First-principles data

amorphous SiO2 with 4.1×10¹⁴ OH/cm², tricarbonyl(trimethylenemethane)ruthenium adsorbed on a full inhibitor layer of (3-aminopropyl)triethoxysilane (bound by APTES + H* → SiC7H18NO2* + C2H6O; 1.4 per nm²), simulation cell cross-section 1.45 nm² by transition-state theory on rev-vdW-DF2//r2SCAN+rVV10 (remark: not checked against measurements; one patch of a glass that a learned potential made; the slab has a lower form; with estimated vibrations) -> log10(k_des/s⁻¹) for molecular desorption at 150 °C 12.4